DFT results

## Ti3Ru5 (P-6m2)
r²SCAN-L results
remark: doubtful: it includes the strain energy of another functional's geometry
ΔEf: -0.12 eV atom⁻¹

## cubic AsZr3 (Pm-3n, No. 223)
optPBE-vdW results
mean density of states in a window of roughly ±0.2 eV centred on EF: 1.370 states/eV per atom
shear modulus (VRH average): 31.82 GPa
Hill Young's modulus EH: 86.59 GPa
C11: 195.3 GPa
C12: 57.64 GPa
C44: 17.86 GPa

## tetragonal CHf2N3Zr2 (P4/mmm, No. 123)
SevenNet-0 (machine-learned potential) results
shear modulus (VRH average): 113.7 GPa
Hill Young's modulus EH: 296.8 GPa
C11: 466.1 GPa
C12: 155.4 GPa
C13: 142.9 GPa
C33: 465.7 GPa

## tetragonal AuBaGe3 (I4mm, No. 107)
MACE-MPA-0 (machine-learned potential) results
remark: without LO-TO splitting
maximum zone-center phonon frequency (no LO-TO splitting): 170 cm^-1

## cubic Cu4NiTa (F-43m, No. 216)
DFT (r2SCAN) results
ΔEf: 0.04 eV atom⁻¹

## AuAlSe2 (P42/m)
DFT (LDA) results
hole conductivity effective mass (directional harmonic mean): 0.520 m₀
shear modulus (VRH average): 7.79 GPa
Hill Young's modulus EH: 20.78 GPa
C11: 25.77 GPa
C12: 19.64 GPa

## rhombohedral S2Se2TeZn5 (R3m, No. 160), +3% biaxial strain in the (10-10) plane
DFT (r2SCAN) results
mean atomic volume: 23.4 Å³ per atom

## VSn (R-3m)
hybrid DFT (HSE06) results
mean density of states in a window of roughly ±0.2 eV centred on EF: 0.601 states/eV per atom
Fermi velocity averaged over the Fermi surface: 5.155 10⁵ m/s

## cubic Hf2VW (Fm-3m, No. 225), on the lattice of Nb2VW
DFT-PBEsol results
mean density of states in a window of roughly ±0.2 eV centred on EF: 1.467 states/eV per atom
Fermi velocity averaged over the Fermi surface: 4.142 10⁵ m/s
degree of spin polarisation around EF: -11.01 %
maximum local spin moment: 1.438 μB

## tetragonal NbRh2Zn (P4/mmm, No. 123)
PET-MAD-S 1.6 (machine-learned potential) results
mean atomic volume: 14.6 Å³ per atom

## VIrPd (P63/mmc)
hybrid DFT (HSE06) results
mean density of states in a window of roughly ±0.2 eV centred on EF: 0.507 states/eV per atom
shear modulus (VRH average): 76.01 GPa
Hill Young's modulus EH: 208.8 GPa
C11: 393.7 GPa
C12: 291.6 GPa
C13: 141.1 GPa

## NaZnCdGaO4 (I-4)
DFT-PBEsol results
mean atomic volume: 13.4 Å³ per atom

## tetragonal AlGa2Zr (P4/mmm, No. 123)
DFT (LDA) results
lowest zone-centre optic mode frequency (negative when imaginary): 120.9 cm^-1

## Hf3TaPd2 (P4mm)
PET-OMat-S (machine-learned potential) results
bulk modulus: 141 GPa

## W2RuPt (Cmmm)
DFT-PBEsol results
mean atomic volume: 14.8 Å³ per atom

## trigonal BaCdO2 (P3121, No. 152)
DFT (r2SCAN) results
ΔEf: -1.99 eV atom⁻¹